When RbK3Te2Br8I4 in No. 6 is calculated with HSE06, the mean distance from K to its 5 nearest neighbours is 3.500 Å and the mean distance from Rb to its 5 nearest neighbours is 3.598 Å.